Computed values

1. ordered Hf0.5Zr0.5O2 in Pc, No. 7, N dopant on an O site, O site, CN = 2 Hf + 2 Zr, ⟨d⟩ = 2.19 Å, M = 0 μB (q = +5) and 1 μB (q = +4), metastable geometry for q = +5: DD-r²SCAN (remark: it has rearranged away from the named sites; a lower electronic state was found; one charge is never the lowest (negative U); an unsure charge correction; a lower structure may be missing; the host also self-traps holes; such values missed their lab check) vertical valence-band-to-defect transition energy, initial charge +5 1.99 eV
2. α-Al2O3, Ta at an interstitial site, total magnetization (μB): 2 for q = +1, 1 for q = 0: HSE06 (remark: such energies were too low in their lab check) E_opt (vertical), electron photoionization to the conduction band from charge 0 2.89 eV, vertical PL energy, valence band hole captured by the defect at q = 0 5.23 eV